A15 Mo3Ge
functional: phonons alone in r2SCAN, at 300 K
conduction-electron mean free path at 300 K calculated with r2SCAN plus any correction for spin-orbit interaction: 6.5 nm
intrinsic (phonon-limited) resistivity ρ at 300 K: 15.12 uOhm cm
measured: resistivity = 33.5 μΩ cm

AlHg2CuS4 (I-4, tetragonal)
functional: Boltzmann equation in r2SCAN+rVV10
relative coherence contribution to the lattice thermal conductivity at 300 K (dispersion-corrected r2SCAN): 15.59 %
max-to-min anisotropy ratio of the phonon thermal conductivity at 300 K from r²SCAN BTE calculations: 1.02
smallest eigenvalue of the κL tensor at 300 K (r2SCAN-BTE): 0.75 W m⁻¹ K⁻¹
average frequency-normalised phonon broadening at 300 K from r2SCAN including dispersion interactions: 4.6 %
lattice thermal conductivity (κxx + κyy + κzz)/3 at 300 K (r2SCAN, BTE): 0.76 W m⁻¹ K⁻¹

ZrHf3N4 (P63/mmc, hexagonal)
functional: Ziman's formula (on r2SCAN's electron-phonon coupling, with PBEsol's spin-orbit correction)
(1/ρ)(dρ/dT) of the phonon-limited resistivity at 300 K in r2SCAN with any SOC correction: 0.406 % per K

AlYN2 (Pmc21, orthorhombic)
functional: r2SCAN meta-GGA
net spin moment: 0.0 μ_B/atom

PdNbTi2 (Fm-3m, cubic)
functional: r2SCAN+rVV10
remark: the magnetic order is undecided
highest magnetic moment on any atom: 0.10 μB
magnetisation μ0M: 0.03 T
absolute spin polarisation at the Fermi level: 13 %
energy change from FM to the most stable non-FM ordering: 1 meV per magnetic atom

WZnBa2O6 (Fm-3m, cubic)
functional: HSE06 hybrid DFT
computed band gap: 4.6 eV

InMg2SbN4 (Pmn21, orthorhombic)
functional: phonons at Γ and the response to a field (r2SCAN)
static dielectric constant used in AMSET: 9.5
effective energy of the polar optical phonons: 77 meV

Ba2NiGa (R3m)
functional: Meep, on r2SCAN+rVV10
extinction ratio of the wire grid at 193 nm: 10.4 dB
WGP transmittance at 193 nm: 23 %

InZnGeAs3 (I-42d, tetragonal)
functional: r2SCAN meta-GGA
net spin moment: 0.0 μ_B/atom

CaGeF6 (Fm-3m)
functional: r2SCAN meta-GGA
D_calc: 2.85 g/cc
formation energy with respect to competing phases: 7 meV atom⁻¹
cohesion energy: 4.67 eV per atom

CdCa2SrO4 (Cmmm, orthorhombic)
functional: r2SCAN meta-GGA
highest principal lattice thermal conductivity (LTC) at 300 K from an r2SCAN phonon BTE calculation: 9.04 W m⁻¹ K⁻¹

TeSe (P1, triclinic)
functional: r2SCAN with independent particles and HSE06's gap, at long wavelengths
independent-particle birefringence Δn in the long-wavelength limit: 1.310
static refractive index in the independent-particle approximation: 5.26
measured: TeSe (phase not stated): refractive index = 2.8 (film, at 550 nm)

TbTe (Fm-3m, cubic)
functional: r2SCAN meta-GGA
remark: 4f moments left out
net spin moment: 0.0 μ_B/atom

NbLiO2 (P63/mmc, hexagonal)
functional: HSE06 hybrid DFT
optical dielectric constant: 8.07
minimum optical phonon frequency at q = 0: 69 1/cm
highest phonon frequency at Γ with the non-analytical term correction: 750 1/cm

Ga10Hf11 (I4/mmm, tetragonal)
functional: r2SCAN meta-GGA
bandwidth of hyperbolic dispersion: 0.00 eV
CIELAB chroma C*ab: 6
L* value: 78
a* (redness/greenness): -1
CIELAB b*: 6
lowest principal plasma energy: 1.24 eV

BaGaAlO4 (C2)
functional: a calculation of effective masses (r2SCAN on HSE06's structure, without spin-orbit coupling)
energy of the lowest opposite-spin conduction state above the conduction band minimum: 0.00 eV
energy separation to the next conduction band at the CBM: 2.26 eV
smallest separation ΔE_min to the next band for near-edge hole states: 0.10 eV
lowest hole effective mass in any crystal direction: 2.23 m_e
hole effective mass in the heaviest direction: 13.28 m_e
splitting between the spin-up and spin-down valence band maxima: 0.00 eV

MgP4 (P21/c, monoclinic)
functional: r2SCAN+rVV10
computed band gap: 0.7 eV

Zr3C2H (P-3m1)
functional: r2SCAN meta-GGA
heat of formation: -0.8 eV per atom

Sn2KRbO3 (R-3m, rhombohedral), (0001) slab
functional: r2SCAN+rVV10
remark: may be polar
surface energy γ: 0.6 J/m^2

SrCaMnP2O8 (P-1, triclinic)
functional: r2SCAN+U
r2SCAN+U BTE phonon MFP at 50% thermal conductivity accumulation at 300 K: 16.2 nm
r2SCAN+U BTE 4ph share of heat-carrying phonon scattering at T = 300 K: 10.0 %

Co2Sc5 (C2/c, monoclinic), (30-1) slab, nonmagnetic calculation
functional: r2SCAN meta-GGA
surface energy γ: 1.4 J/m^2

ScGa3N4 (Cm)
functional: r2SCAN meta-GGA
net spin moment: 0.0 μ_B/atom

MgPd3As (Pnma)
functional: r2SCAN+rVV10
K0: 115 GPa

Bi3GeSe6 (R3, rhombohedral), (11-23) slab
functional: r2SCAN+rVV10
remark: perhaps lowered by a distortion
surface energy γ: 0.3 J/m^2